## NaHg2AlS4 in I-42m
PET-OMat-S (machine-learned potential) results
E$_{form}$: -0.67 eV atom⁻¹

## AuAg$_{12}$Sb$_3$ in Fmm2, #42
r2SCAN meta-GGA results
E$_{form}$: 0.02 eV atom⁻¹

## Ti3Nb3Pb2 in R32
HSE06 hybrid DFT results
remark: doubtful: it includes the strain energy of another functional's geometry
E$_{form}$: -0.08 eV atom⁻¹

## CoZr$_2$As$_2$ in P6$_3$/mmc, #194
r2SCAN meta-GGA results
E$_{form}$: -1.04 eV atom⁻¹

## NaCaLuF6 in P3
PET-MAD-S 1.6 (machine-learned potential) results
E$_{form}$: -4.08 eV atom⁻¹

## MgFe2B2 in I4/mmm
MACE-MPA-0 (machine-learned potential) results
remark: not the ground state
E$_{form}$: -0.16 eV atom⁻¹

## InSc$_2$Se in R3m, #160
PET-MAD-S 1.6 (machine-learned potential) results
E$_{form}$: -1.11 eV atom⁻¹

## La$_6$SiC$_2$I$_6$ in C2/m, #12
SevenNet-l3i5+D3(BJ) (machine-learned potential) results
E$_{form}$: -1.21 eV atom⁻¹